vdW-DF3-opt2 run on delta-Al₃Ni₂ (P3̄m1, No. 164), Ge_Ni, 1 in 12 finished: average DOS within approximately ±0.4 eV of the Fermi level = 0.227 states/eV per atom
HSE run on HfPtNi₄ (F4̄3m, No. 216), Cu_Pt, 1 in 4 finished: average DOS within approximately ±0.4 eV of the Fermi level = 0.521 states/eV per atom
r²SCAN run on HfGaAl₂ (I4/mmm, No. 139), neutral Ga_Al, 36-atom cell finished: average DOS within approximately ±0.4 eV of the Fermi level = 0.281 states/eV per atom
GGA-PBEsol run on CaRu₂As₂ (I4/mmm, No. 139), Ge_As, 1 in 10 finished: average DOS within approximately ±0.4 eV of the Fermi level = 0.374 states/eV per atom
MS-B86bl run on SrMg₂Pt (R3m, No. 160) finished: average DOS within approximately ±0.4 eV of the Fermi level = 0.533 states/eV per atom
optB86b-vdW run on parkerite-type Rh₃Bi₂Se₂, P_Se, 12.5% P finished: average DOS within approximately ±0.4 eV of the Fermi level = 0.502 states/eV per atom
HSE run on Nb2Al3Pt3 (Pmmn) finished: average DOS within approximately ±0.4 eV of the Fermi level = 0.458 states/eV per atom, Hill shear modulus = 85.31 GPa, VRH Young's modulus = 222.2 GPa, Voigt-Reuss-Hill Poisson ratio ν_VRH = 0.302, polycrystalline longitudinal sound velocity = 5.151 km s⁻¹, transverse wave speed c_T in a polycrystalline solid = 2.742 km s⁻¹
TASK run on nickel monoaluminide (P3̄m1, No. 164) (remark: doubtful: a missing or small moment may come from starting with too little spin, or none) finished: average DOS within approximately ±0.4 eV of the Fermi level = 0.986 states/eV per atom